Calculated properties

According to HSE06-D3(BJ) on r²SCAN+rVV10 geometries, the 2D heterojunction of monolayer HfSe2 and polar α-In2Se3-structured monolayer In2Te3 (commensurate 2×2/√3×√3 heterobilayer, twist angle 30°, strain applied to the polar layer, whose dipole points away from HfSe2 on its 6-fold coordinated face) (remark: not checked against measurements) has a change in electrostatic potential from the vacuum below to the vacuum above of -1.049 V.